decomposition of HCOOH* into HCOO* and H* over Ir(211) with MeCp preadsorbed at 1.6 × 10¹⁴ cm⁻², 1.82 nm² surface supercell | RPBE//rev-vdW-DF2 | activation barrier relative to the adsorbed reactant: 0.17 eV | reverse activation barrier from the separately adsorbed products: 1.36 eV
decomposition of N2O* into N2* and O* over Rh(111) with MeCp preadsorbed at 1.9 × 10¹⁴ cm⁻², 1.57 nm² surface supercell | r²SCAN+rVV10//rev-vdW-DF2 (remark: the same calculation in rev-vdW-DF2 missed its lab check on clean surfaces' barriers; the slab's lower magnetic state isn't used) | activation barrier relative to the adsorbed reactant: 0.17 eV | reverse activation barrier from the separately adsorbed products: 2.59 eV | apparent activation energy relative to the gas-phase reactant: -0.85 eV
the reaction Ru(CH2CHCHCH2)(PhEt)* → Ru(CH2CHCHCH2)* + PhEt* on Ru(0001) precovered with 7.5 H per nm², 1.59 nm² cell, PhEt: ethylbenzene | r²SCAN+rVV10//rev-vdW-DF2 (remark: the same calculation in rev-vdW-DF2 missed its lab check on clean surfaces' barriers; a bond is so stretched that an adsorbate may be little more than its pieces) | activation barrier relative to the adsorbed reactant: 0.03 eV
the reaction H2O* → OH* + H* on Mo(110) precovered with 8.9 Cl per nm², 1.12 nm² cell | RPBE//rev-vdW-DF2 (remark: the barrier may be too high, as the path starts above the reactants' lowest state; the layer rearranges into a higher form than its reference, and a lower one may exist) | activation barrier relative to the adsorbed reactant: 1.65 eV | apparent activation energy relative to the gas-phase reactant: 1.73 eV